First-principles data

- cubic strontium zirconate: MACE-MPA-0 (machine-learned potential) Voigt–Reuss–Hill shear modulus 87.84 GPa, VRH Young's modulus 222.0 GPa, ΔE relative to Pnma 55.22 meV per atom, ν (Hill average) 0.264, polycrystalline longitudinal elastic wave velocity v_l 7.328 km s⁻¹, v_t (polycrystal) 4.151 km s⁻¹; vs observed: SrZrO3 (Pnma): Poisson's ratio 0.25; SrZrO3 (perovskite, Pnma): Young's modulus 169.5 GPa (ceramic, pressureless sintered, nanoindentation)
- In3PAsSb (space group Imm2): PET-MAD-S 1.6+D3(BJ) (machine-learned potential) Voigt–Reuss–Hill shear modulus 25.03 GPa, VRH Young's modulus 65.30 GPa, ν (Hill average) 0.304, Vickers hardness (empirical model) 3.780 GPa, polycrystalline longitudinal elastic wave velocity v_l 4.042 km s⁻¹, v_t (polycrystal) 2.144 km s⁻¹
- OsPBi (space group Pmn21): PBE Voigt–Reuss–Hill shear modulus 82.16 GPa, VRH Young's modulus 203.7 GPa, ν (Hill average) 0.240, polycrystalline longitudinal elastic wave velocity v_l 4.450 km s⁻¹, v_t (polycrystal) 2.604 km s⁻¹, Debye temperature (elastic) 318.6 K
- Ga10MoNb (space group R-3, No. 148): SevenNet-0 (machine-learned potential) Voigt–Reuss–Hill shear modulus 11.09 GPa, VRH Young's modulus 31.89 GPa, c11 91.88 GPa, c12 75.16 GPa, c13 102.8 GPa, c33 155.3 GPa
- Ga2PSb (space group P-4m2, No. 115): PET-OMat-S (machine-learned potential) Voigt–Reuss–Hill shear modulus 36.27 GPa, VRH Young's modulus 89.46 GPa, c11 115.5 GPa, c12 17.14 GPa, c13 36.80 GPa, c33 90.55 GPa
- Ag2YBaO5 (space group P4/mmm, No. 123): MACE-MPA-0 (machine-learned potential) Voigt–Reuss–Hill shear modulus 27.69 GPa, VRH Young's modulus 75.02 GPa, c11 225.8 GPa, c12 105.0 GPa, c13 72.99 GPa, c33 61.11 GPa
- Ti3TaSi4 (space group Pmmm, No. 47): PET-OMat-S (machine-learned potential) Voigt–Reuss–Hill shear modulus 52.60 GPa, VRH Young's modulus 140.3 GPa
- CaTe2 (space group Pa-3, No. 205): PBE Voigt–Reuss–Hill shear modulus 9.97 GPa, VRH Young's modulus 26.83 GPa, c11 47.20 GPa, c12 19.82 GPa, c44 8.05 GPa
- WVTi3C5 (space group R3m, No. 160): GFN1-xTB (tight binding) Voigt–Reuss–Hill shear modulus 143.7 GPa, VRH Young's modulus 366.9 GPa, c11 482.3 GPa, c12 198.4 GPa, c13 178.5 GPa, c33 399.5 GPa
- TiPb2TaO6 (space group Fm-3m): SevenNet-0 (machine-learned potential) Voigt–Reuss–Hill shear modulus 72.79 GPa, VRH Young's modulus 191.8 GPa, c11 293.3 GPa, c12 116.3 GPa, c44 63.86 GPa, ν (Hill average) 0.318
- gadolinium orthogallate (space group R3c, No. 161): SevenNet-0 (machine-learned potential) Voigt–Reuss–Hill shear modulus 62.90 GPa, VRH Young's modulus 162.6 GPa, c11 278.1 GPa, c12 143.4 GPa, c13 74.88 GPa, c33 139.4 GPa
- SnGe (space group F-43m, No. 216): PET-MAD-S 1.6 (machine-learned potential) Voigt–Reuss–Hill shear modulus 20.36 GPa, VRH Young's modulus 53.69 GPa, c11 67.44 GPa, c12 40.26 GPa, c44 26.70 GPa